Q: What does r2SCAN+rVV10 give for AlBr4HgK in Imma, No. 74?
A: The nearest-neighbour Al–Br distance is 2.29 Å, the nearest-neighbour K–Br distance is 3.28 Å and the nearest-neighbour Hg–Br distance is 3.51 Å.

Q: What does r2SCAN+rVV10 give for francisite-type BiCu3IO8Se2?
A: The nearest-neighbour Se–O distance is 1.69 Å, the nearest-neighbour Cu–O distance is 1.94 Å, the nearest-neighbour Bi–O distance is 2.27 Å and the nearest-neighbour Cu–I distance is 3.14 Å.

Q: What does r2SCAN give for KNaAgF6 in C2?
A: The nearest-neighbour Ag–F distance is 1.93 Å, the nearest-neighbour Na–F distance is 2.23 Å and the nearest-neighbour K–F distance is 2.61 Å.

Q: What does r2SCAN give for Pt2SnSr2 in C2/c, No. 15?
A: The smallest platinum–platinum separation d_min is 2.72 Å, the nearest-neighbour Pt–Sn distance is 2.73 Å and the nearest-neighbour Sr–Pt distance is 3.18 Å.

Q: What does r2SCAN+rVV10 give for Cl8Na2RuTl in P2/m, No. 10?
A: The nearest-neighbour Ru–Cl distance is 2.34 Å, the nearest-neighbour Tl–Cl distance is 2.54 Å and the nearest-neighbour Na–Cl distance is 2.68 Å.

Task: estimate the r2SCAN result for Co3Cr in Pmmn, No. 59.
Answer: smallest cobalt–cobalt separation d_min 2.46 Å and nearest-neighbour Cr–Co distance 2.50 Å

Q: What does r2SCAN+U give for Ba3TiTa2O9 in P-1?
A: The nearest-neighbour Ta–O distance is 1.94 Å, the nearest-neighbour Ti–O distance is 2.12 Å and the nearest-neighbour Ba–O distance is 2.88 Å.

Task: estimate the r2SCAN+rVV10 result for As4Ba4Ti in P-43n, No. 218.
Answer: nearest-neighbour Ti–As distance 2.47 Å and nearest-neighbour Ba–As distance 3.31 Å

Task: estimate the r2SCAN result for LiAm(CO3)2 in C2/c.
Answer: nearest-neighbour C–O distance 1.27 Å, nearest-neighbour Li–O distance 1.86 Å and nearest-neighbour Am–O distance 2.49 Å

Task: estimate the r2SCAN+rVV10 result for AsNa2SbTe4 in P2/m, No. 10.
Answer: nearest-neighbour As–Te distance 2.93 Å, nearest-neighbour Sb–Te distance 3.05 Å and nearest-neighbour Na–Te distance 3.16 Å

Task: estimate the r2SCAN+U+rVV10 result for Br6Cs2MgMn in R-3m, No. 166.
Answer: nearest-neighbour Mg–Br distance 2.66 Å, nearest-neighbour Mn–Br distance 2.68 Å and nearest-neighbour Cs–Br distance 3.79 Å

Task: estimate the r2SCAN result for Ba3Eu2N6Si2 in C2/c, No. 15.
Answer: nearest-neighbour Si–N distance 1.74 Å, nearest-neighbour Eu–N distance 2.43 Å and nearest-neighbour Ba–N distance 2.66 Å

Q: What does r2SCAN give for Ti6CoAs2 in P-62m?
A: The nearest-neighbour Ti–Co distance is 2.39 Å and the nearest-neighbour Ti–As distance is 2.67 Å.

Task: estimate the r2SCAN result for Ge6Ir7Ti4 in Im-3m, No. 229.
Answer: nearest-neighbour Ir–Ge distance 2.49 Å and nearest-neighbour Ti–Ir distance 2.83 Å

Task: estimate the r2SCAN+U result for Zn3Cr4PaO12 in Im-3.
Answer: nearest-neighbour Cr–O distance 1.94 Å, nearest-neighbour Zn–O distance 2.02 Å and nearest-neighbour Pa–O distance 2.51 Å

Q: What does r2SCAN give for Ag3GeCl2F6 in C2/m?
A: The nearest-neighbour Ge–F distance is 1.79 Å, the nearest-neighbour Ag–F distance is 2.45 Å and the nearest-neighbour Ag–Cl distance is 2.46 Å.

Task: estimate the r2SCAN result for Al3C3Hf2Ta4 in C2/c, No. 15.
Answer: nearest-neighbour Ta–C distance 2.16 Å, nearest-neighbour Hf–C distance 2.27 Å and nearest-neighbour Ta–Al distance 2.85 Å

Q: What does r2SCAN give for Al2CuRh in Cmme, No. 67?
A: The smallest aluminum–aluminum separation d_min is 2.54 Å, the smallest copper–copper separation d_min is 2.54 Å, the nearest-neighbour Cu–Al distance is 2.55 Å and the nearest-neighbour Rh–Al distance is 2.55 Å.

Task: estimate the r2SCAN result for Ba4O12RhTi3 in P3m1, No. 156.
Answer: nearest-neighbour Ti–O distance 1.88 Å, nearest-neighbour Rh–O distance 1.96 Å and nearest-neighbour Ba–O distance 2.77 Å

Task: estimate the r2SCAN result for ZnTiWO6 in P-31c.
Answer: nearest-neighbour W–O distance 1.92 Å, nearest-neighbour Ti–O distance 1.95 Å and nearest-neighbour Zn–O distance 2.14 Å

Task: estimate the r2SCAN+rVV10 result for Ag2Cl9PbRb3 in P-3m1, No. 164.
Answer: nearest-neighbour Ag–Cl distance 2.55 Å, nearest-neighbour Pb–Cl distance 2.67 Å and nearest-neighbour Rb–Cl distance 3.51 Å

Task: estimate the r2SCAN+rVV10 result for Ag2Br9CdCs3 in P-3m1, No. 164.
Answer: nearest-neighbour Ag–Br distance 2.68 Å, nearest-neighbour Cd–Br distance 2.73 Å and nearest-neighbour Cs–Br distance 3.82 Å

Q: What does r2SCAN give for Au5Ba2Sn3 in Ibam, No. 72?
A: The nearest-neighbour Au–Sn distance is 2.71 Å and the nearest-neighbour Ba–Au distance is 3.46 Å.

Task: estimate the r2SCAN result for O6Ra2ScTa in Fm-3m, No. 225.
Answer: nearest-neighbour Ta–O distance 2.01 Å, nearest-neighbour Sc–O distance 2.15 Å and nearest-neighbour Ra–O distance 2.95 Å